Calculated properties

breakdown of Ru(C2H5)(CO) already adsorbed on ruthenium (0001) into Ru(C2H5)* and CO* by harmonic transition-state theory on r2SCAN+rVV10//rev-vdW-DF2 (remark: the same calculation in rev-vdW-DF2 missed its lab check on barriers) -> log10(kf/s⁻¹) at 200 °C 9.9, log10(kf/s⁻¹) at 300 °C 10.5, log10(kf/s⁻¹) at 400 °C 10.9, common logarithm of the rate constant of the back reaction in s⁻¹ per site, at 300 °C and unit coverages 9.1